crystal & space group & system & theory & result \\
\hline
Sn$_2$OFBr & Cmme & (110) surface plane, 10.3 Å thick & DFT-HSE06 & average nearest-neighbour interatomic distance 2.287 angstrom; slab thickness between the outermost nuclei 8.544 angstrom; minimum distance between any two atoms 2.070 angstrom \\
KCuTe & P63/mmc & (11-20) surface, 11.0 Å film & DFT-HSE06 & average nearest-neighbour interatomic distance 2.788 angstrom; slab thickness between the outermost nuclei 9.277 angstrom; minimum distance between any two atoms 2.436 angstrom \\
Hf$_2$Au$_3$ & I4/mmm & (110) surface plane, 9.8 Å thick & DFT-r2SCAN & average nearest-neighbour interatomic distance 2.786 angstrom; slab thickness between the outermost nuclei 7.759 angstrom; minimum distance between any two atoms 2.742 angstrom \\
Nb$_3$MoRu$_2$ & Cmmm & (010) surface plane, 13.4 Å thick & DFT-r2SCAN & average nearest-neighbour interatomic distance 2.692 angstrom; slab thickness between the outermost nuclei 11.28 angstrom; minimum distance between any two atoms 2.596 angstrom \\
GaAl3AsSb3 & P3m1 & (11-20) surface, 8.5 Å film & DFT-r2SCAN & average nearest-neighbour interatomic distance 2.564 angstrom; slab thickness between the outermost nuclei 7.111 angstrom; minimum distance between any two atoms 2.401 angstrom \\
Mn$_4$RhCo$_3$ & I4/mmm & (100) surface plane, 6.1 Å thick & DFT-r2SCAN & average nearest-neighbour interatomic distance 2.485 angstrom; slab thickness between the outermost nuclei 4.282 angstrom; minimum distance between any two atoms 2.456 angstrom \\
SnSeTe & C2/m & (100) surface plane, 17.5 Å thick & DFT-PBEsol & average nearest-neighbour interatomic distance 2.802 angstrom; slab thickness between the outermost nuclei 14.97 angstrom; minimum distance between any two atoms 2.697 angstrom \\
InBiS$_2$ & P2$_1$/m & (100) surface plane, 12.5 Å thick & DFT-r2SCAN & average nearest-neighbour interatomic distance 2.597 angstrom; slab thickness between the outermost nuclei 10.96 angstrom; minimum distance between any two atoms 2.521 angstrom \\
VNi$_6$Ge$_6$ & P6/mmm & (10$\bar{1}$1) surface plane, 3.8 Å thick & DFT-r2SCAN & average nearest-neighbour interatomic distance 2.303 angstrom; slab thickness between the outermost nuclei 4.290 angstrom; minimum distance between any two atoms 2.213 angstrom \\
V$_2$NiSi$_2$ & C2/m & (001) surface plane, 15.2 Å thick & DFT-r2SCAN & average nearest-neighbour interatomic distance 2.306 angstrom; slab thickness between the outermost nuclei 13.91 angstrom; minimum distance between any two atoms 2.155 angstrom \\
La$_2$Zr$_3$Zn$_2$ & - & thin film exposing the (11$\bar{2}$0) face, about 8 Å thick, orientation given in the ordered crystal's axes, with yttrium in place of the outermost lanthanum & DFT-PBEsol & average nearest-neighbour interatomic distance 2.889 angstrom; distance between the outermost atomic planes 5.222 angstrom; first-neighbor distance from a substitutional site to the film's host atoms 3.089 angstrom \\
FeCo$_6$Pd & P3m1 & (11$\bar{2}$0) surface plane, 6.3 Å thick & DFT-PBEsol & average nearest-neighbour interatomic distance 2.388 angstrom; slab thickness between the outermost nuclei 5.617 angstrom; minimum distance between any two atoms 2.342 angstrom \\